Q: What does DFT-r2SCAN give for Ag at the Σ13 symmetric tilt grain boundary of hcp Ru with boundary plane (314̄0) and tilt axis [0001] (Γ = 1/0.83 atoms/nm²) (remark: not checked against measurements; the host has moments that may be an artifact)?
A: The free-surface segregation energy, ΔE_seg^FS, relative to substitutional solute in bulk Ru, with the solute where cleavage leaves it (negative = segregation favored) is -2.10 eV.

Q: What does DFT-r2SCAN give for Zn segregated to the coincidence interface between Ru(0001) and TiN(001) (one solute per 1.01 nm² of interface, lattice-matched at 16:11 surface cells with a 4.3° twist, mismatch strain of 3.1% and -0.2% taken up by TiN) (remark: not checked against measurements; an idealized interface, with no sites tried inside the TiN)?
A: The solute free-surface segregation energy, Ru fracture surface vs bulk Ru substitutional site (negative if favourable) is -1.36 eV.